1. Lu4S4TeSe (C2/m): r2SCAN meta-GGA mean atomic volume 26.9 Å3/atom
2. MgNiPtZn (F-43m): MACE-MPA-0 (machine-learned potential) (remark: without LO-TO splitting) maximum zone-center phonon frequency (no LO-TO splitting) 300 cm⁻¹
3. trigonal ordered TaSi0.5Ge1.5 (P3m1, #156): r2SCAN meta-GGA E_f 0.71 eV/atom
4. trigonal ordered Cd1.5Hg0.5MnTe3 (P3m1, #156): WC (remark: not the ground state) E_f -0.16 eV/atom
5. rhombohedral BaB2GeO6 (R-3, #148), +1.5% [0001] uniaxial strain, lateral dimensions fixed: r2SCAN meta-GGA mean nearest-neighbour distance 1.564 angstrom, shortest B–neighbor distance in the first coordination shell 1.378 angstrom, maximum first-shell bond length around boron 1.378 angstrom
6. ilmenite-type manganese metagermanate (R-3, #148): vdW-DF2 E_f -1.70 eV/atom
7. Sn4O2F2IBr (Cmm2): GGA-PBEsol E_f -1.46 eV/atom
8. tetragonal LaCo2Sn2B (P4/mmm, #123): optB88-vdW magnetic moment 0.25 Bohr magnetons per atom
9. tetragonal ordered Sr0.25Ca0.75S (P4/mmm, #123), -1.5% strain applied along the [110] axis: DD-r2SCANH calculated VBM–CBM gap 4.14 eV
10. tetragonal ordered Zr0.5Ti0.5Au4 (P4/m, #83): r2SCAN+rVV10 (remark: doubtful: it includes the strain energy of another functional's geometry) E_f -0.39 eV/atom
11. orthorhombic ordered W0.5Mo0.5Rh (Cmmm, #65): HSE06 hybrid DFT (remark: doubtful: it includes the strain energy of another functional's geometry) E_f -0.23 eV/atom
12. GaAl2BN4 (I-42m), at 9 GPa: r2SCAN meta-GGA (remark: doubtful: two programs disagree under PBEsol) lattice thermal conductivity in the c direction at 300 K 84.31 W m⁻¹ K⁻¹
13. tetragonal Sr2K2NiO2Te2 (I4/mmm, #139): r2SCAN+rVV10 (remark: not the ground state) mean atomic volume 23.2 Å3/atom
14. orthorhombic Ba2In3Si (Amm2, #38): HSE06 hybrid DFT mean atomic volume 33.6 Å3/atom
15. trigonal ordered Rb0.5K0.5ZnSb (P-3m1, #164): vdW-DF3-opt2 conduction-band effective mass 0.04 mₑ
16. orthorhombic Rb2PdO2 (Immm, #71): PET-OMAD-S (machine-learned potential) softest optical mode frequency at q = 0 (negative if unstable) 66.17 cm⁻¹, lattice thermal conductivity (κxx + κyy + κzz)/3 at 300 K 4.561 W m⁻¹ K⁻¹, orientation-averaged phonon thermal conductivity at 300 K for isotopically pure material 4.633 W m⁻¹ K⁻¹